| compound | symmetry | method | result |
|---|---|---|---|
| CdIn2S4 | Imma | r2SCANh | magnetization M 0.0 μB per atom |
| Ba12PbZn12ZrS28 | I4/m | HSEsol | magnetization M 0.0 μB per atom |
| Ga₂Al₂Ge₄TeSe₃ | R3m, #160 | r2SCAN+rVV10 | magnetization M 0.0 μB per atom |
| Al₃Si₇C₈N₂ | P4̄m2, #115 | r²SCAN | D_calc 3.16 g/cm3; signed distance to the hull of all other phases (positive above) 72 meV per atom; atomization energy per atom 6.18 eV/atom; Fermi-level density of states 0.06 per eV per atom |
| RuCu | Fd3̄m, #227 | r²SCAN | D_calc 10.65 g/cm3; signed distance to the hull of all other phases (positive above) 256 meV per atom; atomization energy per atom 4.83 eV/atom; Fermi-level density of states 0.74 per eV per atom |
| NaSr₅Zn₆O₁₂ | Pm, #6 | r²SCAN | cell volume per atom 14 Å^3/atom |
| (101̄0) CuBe₂AlO₄ surface | P3̄m1, #164 | r²SCAN | VBM depth below vacuum 4.4 eV |
| Mg₂Hf₃ | P3̄m1, #164 | GGA-PBEsol | D_calc 8.86 g/cm3; Fermi-level density of states 0.97 per eV per atom |